{"compound": "LiTaO3", "space_group": "R3c", "system": "LiNbO3-type structure, in biaxial tension in (11-20), equal strains in the plane, free along its normal", "method": "PBEsol", "remark": "the structure may change to another form before the highest stress; past the first instability in r2SCAN", "average in-plane true stress at 12.2% biaxial strain [GPa]": 15.8, "average in-plane true stress at 12.5% biaxial strain [GPa]": 15.8, "average in-plane true stress at 13% biaxial strain [GPa]": 16.0, "average in-plane true stress at 14% biaxial strain [GPa]": 16.3, "average in-plane true stress at 15% biaxial strain [GPa]": 16.4, "average in-plane true stress at 16% biaxial strain [GPa]": 16.3}